Calculated properties

WTaC2 in C2/m, monoclinic, -0.75% biaxial strain in the (001) plane by MACE-MPA-0 (machine-learned potential) → energy difference ΔE with respect to the unstrained lattice 2.359 meV per atom, mean in-plane stress σ_∥ (positive = tensile) -4.726 GPa
rutile (titanium dioxide), +2.25% biaxial strain in the (001) plane by MACE-MPA-0 (machine-learned potential) → energy difference ΔE with respect to the unstrained lattice 10.44 meV per atom, mean in-plane stress σ_∥ (positive = tensile) 6.665 GPa
Ga3Al5As8 in P3m1, -1.2% biaxial strain in the (11-20) plane by GFN1-xTB (tight binding) → atomic volume 22.2 Å^3/atom
Cu5MgS6 in Cm, monoclinic by PET-OMat-S (machine-learned potential) → enthalpy of formation -0.35 eV per atom
HfSiO4 (hafnium silicate) in P-4m2, tetragonal by DFT (PBE) → computed smallest valence-to-conduction band gap at the same k-point 2.381 eV
Al3Ga2P2As3 in R3m, rhombohedral by DFT (PBEsol) → atomic volume 21.8 Å^3/atom
Cd2Mg5O7 in I4/mmm, tetragonal, -1.5% biaxial strain in the (001) plane by DFT (PBE) → atomic volume 10.9 Å^3/atom
Zn2MgO3 in P63mc, hexagonal by PBE+D3 → E − E(P3m1 order, 33% unlike pairs) 0.345 meV per atom
MnZnSb2O7 in C2, -0.8% uniaxial strain along [010] by SevenNet-0 (machine-learned potential) → atomic volume 14.9 Å^3/atom
PbZnTe2 in Pmn21 by LAK (remark: doubtful: it includes the strain energy of another functional's geometry) → enthalpy of formation -0.36 eV per atom
ordered W0.5Mo0.5Co3 in P-6m2, hexagonal by DFT (PBE) → lattice parameter along the a axis 5.100 Å, unit-cell edge length c 4.085 Å, density 11.43 g/cm³, average nearest-neighbor distance ⟨d_NN⟩ 2.496 Å
Ga2AlInAsBi3 in Cm, monoclinic by MACE-MPA-0 (machine-learned potential) → bulk modulus 41 GPa